Simulation summary

tetragonal Hf3Ge2 (P4/mbm), Ti incorporated on the Ge sublattice (Ti_Ge), 1 out of 12 by r²SCAN -> density of electronic states g(E) within roughly 0.4 eV on either side of the Fermi level 0.609 states/eV per atom
tetragonal Ca5AuZn4 (P4/mmm) by HSE -> density of electronic states g(E) within roughly 0.4 eV on either side of the Fermi level 0.554 states/eV per atom
tetragonal YbZn11 (I41/amd) by HSE -> density of electronic states g(E) within roughly 0.4 eV on either side of the Fermi level 0.163 states/eV per atom
infinite-layer SrCuO2 (P4/mmm) by PBEsol+SOC -> density of electronic states g(E) within roughly 0.4 eV on either side of the Fermi level 0.220 states/eV per atom
RuRhGa2 (P4/mmm), neutral Rh-on-Ga antisite, 32-atom cell by r²SCAN -> density of electronic states g(E) within roughly 0.4 eV on either side of the Fermi level 0.436 states/eV per atom
V15Rh (Pm-3m), neutral Rh-on-V antisite (site 2 of 4), 32-atom cell by HSE -> density of electronic states g(E) within roughly 0.4 eV on either side of the Fermi level 0.985 states/eV per atom
tetragonal MgNi4P2 (P42/mnm) by r2SCAN+SOC -> density of electronic states g(E) within roughly 0.4 eV on either side of the Fermi level 0.512 states/eV per atom
tetragonal ZrNi2Si2 (I4/mmm), Al incorporated on the Ni sublattice (Al_Ni), 1 out of 10 by r2SCAN+rVV10 -> density of electronic states g(E) within roughly 0.4 eV on either side of the Fermi level 0.451 states/eV per atom
rhombohedral Ta2CrMn3 (R-3m), Mo incorporated on the Ta sublattice (Mo_Ta), 1 out of 8 by GGA-PBEsol -> density of electronic states g(E) within roughly 0.4 eV on either side of the Fermi level 1.301 states/eV per atom, electron spin polarization in an energy window around E_F 5.60 %, total spin magnetic moment of the cell 8.907 Bohr magnetons, maximum site-projected spin moment 0.759 Bohr magnetons
trigonal Sc3Cu4Sn2 (P31m) by vdW-DF-cx -> density of electronic states g(E) within roughly 0.4 eV on either side of the Fermi level 0.596 states/eV per atom
tetragonal Sc5P4O (I4) by SOGGA11 -> density of electronic states g(E) within roughly 0.4 eV on either side of the Fermi level 0.221 states/eV per atom
orthorhombic Ca2Zn3Ga4Si (C222) by r2SCAN+SOC -> density of electronic states g(E) within roughly 0.4 eV on either side of the Fermi level 0.231 states/eV per atom
Ti5Nb3CN7 (Cm), Ta substituting for Nb (site 2 of 2), 1 in 6 by HSE -> density of electronic states g(E) within roughly 0.4 eV on either side of the Fermi level 0.299 states/eV per atom
cubic Hf4Ru7Si6 (Im-3m), neutral Hf vacancy defect (Vac_Hf), supercell of 34 atoms by r²SCAN -> density of electronic states g(E) within roughly 0.4 eV on either side of the Fermi level 0.649 states/eV per atom
hexagonal Hf4SiN3 (P63/mmc) by LDA -> density of electronic states g(E) within roughly 0.4 eV on either side of the Fermi level 0.361 states/eV per atom
Y2CuNi3Ge4 (P-4m2) by GGA-PBEsol -> density of electronic states g(E) within roughly 0.4 eV on either side of the Fermi level 0.455 states/eV per atom